1. cubic Nb3Co3C (space group Fd-3m, No. 227): r2SCAN D_calc 8.44 g/cm^3, energy relative to competing phases 36 meV atom⁻¹, cohesive energy 6.12 eV per atom, Fermi-level density of states 0.83 per eV per atom